Simulation summary

crystal	symmetry	system	theory	remark	result
alpha-alumina	-	O-site vacancy next to Y at the Al position, charge +1, spin 1/2, about C1 symmetry, nucleus: O with 4 Al at 1.85 to 1.99 Å, 1.95 Å from the atom with the most spin	r2SCAN on HSE06 geometries	in a test radical the isotropic part was over 25% off the all-electron value	isotropic ¹⁷O hyperfine coupling a -40.6 MHz; axial ¹⁷O hyperfine coupling b (A∥ = a + 2b) -6.61 MHz
monoclinic HfO2	P21/c	F on O's site next to Sn on Hf's site, charge 0, spin 1/2, on the O site with 3 Hf at a mean 2.08 Å, about C1 symmetry, nucleus: O with 2 Hf at 2.01 to 2.10 Å and 1 Sn at 2.05 Å, 2.05 Å from the atom with the most spin	PBEsol on HSE06 geometries	this charge is never the stable one	isotropic ¹⁷O hyperfine coupling a -64.2 MHz; axial ¹⁷O hyperfine coupling b (A∥ = a + 2b) -11.1 MHz; quadrupole coupling eQVzz/h of ¹⁷O -2.23 MHz; net spin on the atom (in its Voronoi cell) 0.075 electrons
α-quartz silica	-	Na interstitial defect next to Zr at the Si position, charge 0, spin 1/2, about C1 symmetry, nucleus: O with 1 Si at 1.59 Å, 1 Zr at 2.06 Å and 1 Na at 2.25 Å, 2.06 Å from the atom with the most spin	HSE	this charge is never the stable one	isotropic ¹⁷O hyperfine coupling a -2.44 MHz; axial ¹⁷O hyperfine coupling b (A∥ = a + 2b) -3.56 MHz; quadrupole coupling eQVzz/h of ¹⁷O -2.88 MHz; field-gradient asymmetry η 0.44; net spin on the atom (in its Voronoi cell) 0.054 electrons; net p spin on the atom (in its PAW sphere) 0.010 electrons
C-type yttrium oxide	-	N at the O position next to Ca at the Y position, charge +1, spin 1/2, on the Y site with 6 O at a mean 2.28 Å, about C1 symmetry, nucleus: O with 4 Y at 2.27 to 2.33 Å, 2.89 Å from the atom with the most spin	HSE	-	isotropic ¹⁷O hyperfine coupling a -4.27 MHz; axial ¹⁷O hyperfine coupling b (A∥ = a + 2b) -3.26 MHz; quadrupole coupling eQVzz/h of ¹⁷O -0.92 MHz; field-gradient asymmetry η 0.54; net spin on the atom (in its Voronoi cell) 0.018 electrons; net s spin on the atom (in its PAW sphere) 0.001 electrons
m-zirconia	-	N at the O position next to Hf at the Zr position, charge 0, spin 1/2, on the O site with 3 Zr at a mean 2.09 Å, about C1 symmetry, nucleus: O with 3 Zr at 2.04 to 2.17 Å, 2.79 Å from the atom with the most spin	DD-PBE0 on HSE06 geometries	this charge is never the stable one	isotropic ¹⁷O hyperfine coupling a -11.1 MHz; axial ¹⁷O hyperfine coupling b (A∥ = a + 2b) -5.82 MHz; net spin on the atom (in its Voronoi cell) 0.034 electrons
argutite (germanium dioxide)	-	Y at the Ge position, charge +1, spin 1, about C2v symmetry, nucleus: O with 3 Ge at 1.88 to 1.92 Å, 2.59 Å from the atom with the most spin, mean of 4 alike	r2SCAN on HSE06 geometries	in a test radical the isotropic part was over 25% off the all-electron value	isotropic ¹⁷O hyperfine coupling a -4.35 MHz; axial ¹⁷O hyperfine coupling b (A∥ = a + 2b) -5.15 MHz
MgO	Fm-3m	Pd on Mg's site, charge +1, spin 1/2, about D4h symmetry, nucleus: O with 1 Pd at 2.05 Å and 5 Mg at 2.12 to 2.19 Å, 2.05 Å from the atom with the most spin, mean of 4 alike	DD-PBE0 on HSE06 geometries	-	isotropic ¹⁷O hyperfine coupling a -12.8 MHz; axial ¹⁷O hyperfine coupling b (A∥ = a + 2b) -3.76 MHz; quadrupole coupling eQVzz/h of ¹⁷O -5.94 MHz; net spin on the atom (in its Voronoi cell) 0.016 electrons
ordered Hf0.5Zr0.5O2	Pc	W at the Hf position, polar orthorhombic phase, Hf and Zr in alternate (001) planes, charge +1, spin 1/2, about C1 symmetry, nucleus: O with 1 W at 2.06 Å, 2 Zr at 2.17 to 2.32 Å and 1 Hf at 2.28 Å, 2.06 Å from the atom with the most spin	PBEsol on HSE06 geometries	-	isotropic ¹⁷O hyperfine coupling a 1.46 MHz; axial ¹⁷O hyperfine coupling b (A∥ = a + 2b) -4.56 MHz; quadrupole coupling eQVzz/h of ¹⁷O -1.90 MHz; net spin on the atom (in its Voronoi cell) 0.042 electrons
monoclinic gallium oxide	-	O-site vacancy next to Li at the Ga position, charge +1, spin 1/2, on the Ga site with 4 O at a mean 1.84 Å and the O site with 3 Ga at a mean 1.91 Å, about C1 symmetry, nucleus: O with 3 Ga at 1.86 to 2.01 Å, 2.53 Å from the atom with the most spin	PBEsol on HSE06 geometries	-	isotropic ¹⁷O hyperfine coupling a -22.8 MHz; axial ¹⁷O hyperfine coupling b (A∥ = a + 2b) -30.6 MHz; quadrupole coupling eQVzz/h of ¹⁷O 2.19 MHz; net spin on the atom (in its Voronoi cell) 0.191 electrons
zircon-type hafnium silicate	-	H interstitial defect next to Ti at the Hf position, charge 0, spin 1/2, about C1 symmetry, nucleus: O with 1 H at 0.98 Å, 1 Si at 1.69 Å, 1 Ti at 2.28 Å and 1 Hf at 2.44 Å, 2.28 Å from the atom with the most spin	HSE	-	isotropic ¹⁷O hyperfine coupling a 2.98 MHz; axial ¹⁷O hyperfine coupling b (A∥ = a + 2b) -0.58 MHz; quadrupole coupling eQVzz/h of ¹⁷O -5.99 MHz; field-gradient asymmetry η 0.76; net spin on the atom (in its Voronoi cell) 0.006 electrons; net p spin on the atom (in its PAW sphere) -0.002 electrons